According to r²SCAN, Pt₄NiAg [P4/mmm] (AFM stacking of FM (110) layers) has a total magnetic moment per atom of 0.00 μB per atom.
According to BEEF-vdW, IrSi₄O₁₀ [P4/ncc] (remark: doubtful) has an effective mass of electrons of 5.40 m₀.
At the HSE06+D3(BJ) level, C₇H₈S [P2₁] ((010) biaxial strain, ε = +2.4%) shows a computed band gap E_g of 4.69 eV.
According to SCAN+rVV10, Rb₅AuO₂Se [P4/mmm] (remark: doubtful) has a directionally averaged hole effective mass (harmonic mean) of 2.106 m₀.